Q: What does r²SCAN+rVV10 give for KLaS4 (P4/nbm)?
A: The band centre from the valence band top (filled shells, S 3p) is -2.96 eV.